LAK on r2SCAN geometries gives an In atom (bonded to 5 O; 2.57 Å from the defect) at interstitial H (charge -1; as H on metal; nearest metals In at 1.7 Å, Ga at 2.4 Å, In at 2.6 Å, In at 3.1 Å and In at 3.2 Å) in InGaZnO4 in the amorphous phase (remark: such values missed their lab check, which had only other elements; a learned potential made the glass; usually not the lowest form at this charge) a ¹¹⁵In nuclear quadrupole coupling constant (C_Q) of -209 MHz.